| Formula | Space group | System | Theory | E_vac − EF [eV] |
|---|---|---|---|---|
| HfFeCo intermetallic | No. 74 | (301) slab | r²SCAN | 3.89 |
| Sc4InGa | P-6m2 | (11-20) surface | r²SCAN | 3.77 |
| NiPt intermetallic | No. 194 | (10-10) slab | r²SCAN | 5.25 |
| scandium iron phosphide ScFe4P2 | No. 136 | (211) slab | r²SCAN | 4.34 |
| Li3Rh3Pd2In2 intermetallic | No. 166 | (10-17) slab | r²SCAN | 4.09 |
| potassium hafnium arsenide KHf2As3 | No. 164 | (01-13) slab | r²SCAN+rVV10 | 3.45 |
| (001)-oriented B27-TiB surface | - | - | r²SCAN | 3.52 |
| lanthanum bismuth arsenide La4BiAs3 | No. 139 | (100) slab | r²SCAN+rVV10 | 3.92 |